Y3Fe5O12 (Ia-3d, #230) by BLYP => spin moment of Fe 3.55 μB [measured: ordered moment = 3.75 μB (garnet, for Fe, octahedral (a) site, polarized neutron diffraction)]
perovskite BaZrS3 (Pnma) by rev-vdW-DF2 => volume 24.8 Å³ per atom
VOCl (Pmmn, #59) by DFT-PBEsol => spin moment of V 1.08 μB [measured: ordered moment = 1.48 μB (orthorhombic, for V, 4 K)]
KBO2 (R-3c) by DFT-PBEsol => energy of formation -2.34 eV per atom [measured: formation enthalpy = -981.6 kJ/mol (298.15 K)]